Calculated properties

compound & system & method & remark & result \\
\hline
SiHCH2CHCH2 adsorbed on the Co/Si termination of CoSi(100) & - & r2SCAN+rVV10//rev-vdW-DF2 & the same calculation in rev-vdW-DF2 missed its lab check; the slab's lower magnetic state isn't used & ΔE_form with CH4, SiH4 and H2 gases as the energy reference 1.15 eV \\
interface-adjacent O vacancy for o-Hf0.5Zr0.5O2(100) on a-Al2O3 & 0.0 Å into the amorphous Al2O3 from interface 1, total charge 0, reaction: among the atoms of the O vacancy + H2, a step that breaks Al-H and Al-H and forms Zr-H and Hf-H & r2SCAN+rVV10 + transition-state theory with a kT/h prefactor & one path at one site in one model; a more direct path may be much lower; a higher saddle may be missing; more than one step, with one saddle converged; the products have a lower arrangement; not checked against measurements & log10 k_r (s⁻¹, ZPE-corrected, T = 125 °C) 1.8; log10 k_r (s⁻¹, ZPE-corrected, T = 400 °C) 6.5 \\
the gas-phase dissociative electron attachment e⁻ + CHF2CF2CHF2 → CHF2CF2CF2 + H⁻ & parent molecule: 1,1,2,2,3,3-hexafluoropropane & ωB97M-V//ωB97X-D3(BJ) & not checked against measurements & thermochemical threshold E_th(0 K) 3.59 eV \\
gaseous Pd(OAc) & name: (acetato)palladium & ωB97X-D3(BJ) & - & palladium–oxygen distance (centre to ligand) 2.168 Å; O–Pd–O angle 61 ° \\
gas-phase reaction [ZnEtCl]2 → 2 ZnEtCl & - & r2SCAN-D4//PBE0-D3(BJ) & not checked against measurements & dissociation enthalpy at 298 K 72.0 kJ mol⁻¹ \\
reaction Ru(acac)3* → Ru(CH3C(O)CHC(CH2)O)(acac)2* + H* on Ru(0001) precovered with 0.6 acac per nm² & 1.59 nm² cell, acac: acetylacetonate & harmonic transition-state theory on optB88-vdW//rev-vdW-DF2 & the same calculation in rev-vdW-DF2 missed its lab check on clean surfaces' barriers; may be too fast, as any rise to the separated fragments isn't counted & decadic logarithm of the forward rate coefficient in s⁻¹ at 200 °C 11.4; decadic logarithm of the forward rate coefficient in s⁻¹ at 300 °C 11.7; decadic logarithm of the forward rate coefficient in s⁻¹ at 400 °C 11.9 \\
Zn-substituted polar orthorhombic Hf0.5Zr0.5O2 with Zn on 3.12% of cation sites and 1.56% of the O sites vacant to compensate it & (001) film, +2% biaxial strain, Zr16Hf15ZnO63 SQS cell, single domain, axis 1 = long axis, axis 3 ∥ P (fluorite reference) & r2SCAN+rVV10 & not checked against measurements & stiffness matrix element C44 79 GPa; stiffness matrix element C55 67 GPa; stiffness matrix element C66 99 GPa \\
aqueous Ge-O scission with F⁻ as the etching species (GeCl3-OGeH3 cluster for GeO2) & 3 additional explicit water molecules, 1 M etchant, associative pathway, not the lowest path found & LC-ωPBE-D3(BJ)/SMD//B3LYP-D4 & this method missed its lab check & maximum Gibbs energy rise from the reactants or any minimum to a later transition state at 25 °C 55.9 kJ mol⁻¹ \\
CH3CH* → CH3C* + H* on Al/Co-terminated CoAl(110) & - & RPBE//rev-vdW-DF2 & - & intrinsic activation energy of the surface step, from the adsorbed reactant 0.01 eV \\
TiN (100), bare & reaction Mo(C6H6)2 → C12H11Mo* + H* (by C-H scission, with the H going to the surface's N), surface cell area 1.16 nm² & RPBE//r2SCAN+rVV10 & r2SCAN+rVV10 missed its lab check on barriers & transition-state energy relative to the adsorbed state 1.34 eV \\
aqueous conversion of [RuF6(H2O)] (pentagonal bipyramidal, triplet) to [RuF6] (octahedral, triplet) & equation balanced using liquid H2O & ωB97M-V/SMD//B3LYP-D4 with no outer waters & not checked against measurements & standard free energy change ΔG° at 25 °C 20.5 kJ mol⁻¹ \\
β-Ga2O3 & H interstitial neighboring a native O interstitial, charge -1, C1 but nearly Cs symmetry, local vibrational mode: the 5th highest of 5, mostly of atoms other than the defect's H and O & r²SCAN & - & mode localization by kinetic energy fraction on the more strongly participating of 2 O neighbors 2.28 Å from the defect's O 0.45; fractional contribution to the mode kinetic energy from the lesser contributor of 2 oxygen atoms 2.28 Å from the defect's oxygen 0.32; kinetic energy distribution (KED) fraction for the O atom in the defect 0.06 \\
cyclo[C(CH2CH3)(O)CHCHCHCH]_ad → CH3CH2C(O)CHCHCHCH_ad on the (110) surface of Mo & - & harmonic transition-state theory on r2SCAN+rVV10//rev-vdW-DF2 & the same calculation in rev-vdW-DF2 missed its lab check on barriers & decadic logarithm of the forward rate coefficient in s⁻¹ at 200 °C 7.4; decadic logarithm of the forward rate coefficient in s⁻¹ at 300 °C 8.4; decadic logarithm of the forward rate coefficient in s⁻¹ at 400 °C 9.1; decadic logarithm of the backward rate coefficient in s⁻¹ at 300 °C 2.5 \\
bond scission step SiClN(C(CH3)(NCH3))(CH3)* → SiN(C(CH3)(NCH3))(CH3)* + Cl* on the Si termination of CoSi2(111) & - & r2SCAN+rVV10//rev-vdW-DF2 & the same calculation in rev-vdW-DF2 missed its lab check & intrinsic activation energy of the surface step, from the adsorbed reactant 1.38 eV \\
a free-standing (-101) film of 8 cation layers cut from monoclinic (P21/c) ZrO2 & with 1 × (O added as a peroxide) on each face per 35 Å² cell & r2SCAN+rVV10 & the same calculation in HSE06 missed its lab check; the k-mesh can miss a band edge & depth of the bulk valence band maximum below the higher of the two surface vacuum levels 8.19 eV; E_vac − E_VBM(bulk) on the side with the lower vacuum level 7.06 eV \\
rutile TiO2 & epitaxial (111) film with 50% of the strain needed to match WO2, C2/c symmetry & DD-PBE0 on r2SCAN+rVV10 geometries & not checked against measurements & calculated E_g 3.19 eV \\
SiHCl2* → SiCl2* + H* on Si/Ti-terminated Ti5Si3(0001) & - & rev-vdW-DF2 & the program warned about an electronic state & breaking Si-H bond distance at the TS 2.10 Å; modulus of the imaginary harmonic frequency of the transition structure on a rigid slab 559 1/cm; transition-state net Bader charge of the adsorbate -1.22 e; ZPE correction to E_a,fwd -0.05 eV \\
a-InGaZnO4 & one He atom, energetically preferred site in one glass model, centered 2.49 Å from the nearest atom of the unperturbed network, closest approach He–O at 2.55 Å, guest at rest & r2SCAN+rVV10 & a learned potential made the glass & Bader charge on He -0.03 e; maximum atomic displacement of the glass 0.08 Å; glass-network distortion energy ΔE_dist 0.01 eV \\
amorphous In-Ga-Zn oxide (In:Ga:Zn = 2:1:3) & O atom (bonded to 1 Ga and 2 Zn at 1.89 to 2.02 Å), defect-free, quenched sample 1 & r2SCAN with semicore states & such values missed their lab check; a learned potential made the glass; the sign means little, as η is near 1 & ¹⁷O QCC (C_Q) -2.00 MHz \\
wurtzite Al0.67Sc0.33N alloyed with Ga at 16.7% of the cation sites & ε = 0% (biaxial), (0001) film, Al24Sc16Ga8N48 SQS supercell, collective wurtzite-to-wurtzite inversion via the layered-hexagonal geometry & GGA-PBEsol & not checked against measurements & switching barrier E_b 230.5 meV per formula unit; relative energy of the reversed state (initial state = 0, dopants not redistributed) 1.9 meV per formula unit \\
the reaction Al(EtCp)(CH3)* → Al(CH3)* + (EtCp)* on Al/Ni-terminated NiAl(110) & - & harmonic transition-state theory on RPBE//rev-vdW-DF2 & - & decadic logarithm of the forward rate coefficient in s⁻¹ at 200 °C 6.8; decadic logarithm of the forward rate coefficient in s⁻¹ at 300 °C 7.7; decadic logarithm of the forward rate coefficient in s⁻¹ at 400 °C 8.4; log10 of the reverse rate constant in s⁻¹ at 300 °C, per site at unit coverages 9.0 \\
wurtzite-type AlN with calcium substituted on 25% and hafnium on 25% of the cation sites & σ = 0, Al24Ca12Hf12N48 SQS (one configuration), homogeneous P reversal, wurtzite → h-BN-like → inverted wurtzite & r2SCAN+rVV10 & not checked against measurements & switching barrier E_b 103.3 meV per formula unit; relative energy of the reversed state (initial state = 0, dopants not redistributed) -9.3 meV per formula unit; P_s = ΔP/2 along the c axis 94.7 μC/cm2 \\
ZnO (P63mc) with Mo on 2.08% of the Zn sites (8.8×10²⁰ cm⁻³) & periodic array of neutral dopants, at the undoped r2SCAN lattice, no spin-orbit coupling & TASK on r2SCAN geometries & not checked against measurements & calculated average position of the spin-majority impurity-derived gap band with respect to the valence band top 1.17 eV; calculated lower edge of the majority-spin in-gap impurity band relative to the VBM 1.17 eV; calculated energy from the top of the valence band to the top of the majority-spin impurity band within the bandgap 1.17 eV; occupancy of the majority-spin in-gap impurity band 100 %; Mo contribution to the majority-spin impurity band in the band gap 70 %; weight of the majority-spin in-gap impurity band on the neighbors of Mo 20 % \\
In2O3(111) (bixbyite, Ia-3, clean surface) & etch step CH3Cl(g) → CH3 (on 1 O) + Cl (on 2 In) (CH3Cl breaking its C-Cl bond), cell area 1.78 nm² & r2SCAN+rVV10 & - & zero-point energy term ΔZPE in the reaction barrier from the adsorbed state -0.04 eV; zero-point energy correction to the TS energy with respect to the isolated reactants -0.01 eV; ΔZPE_ads (before reaction) 0.04 eV; zero-point energy correction to the reaction energy relative to the separated reactants 0.06 eV \\